Simulation summary

Formula  Theory  Remark  ΔE_rxn (species adsorbed separately) [eV]
elementary step cyclo[C(CH)CHCHCHCH]* + O* -> cyclo[C(C)CHCHCHCH]* + OH* on the Ru(0001) surface  RPBE//rev-vdW-DF2  not checked against measurements  0.44
the reaction H2* → 2 H* on Mo(110)  RPBE//rev-vdW-DF2  not checked against measurements  -0.95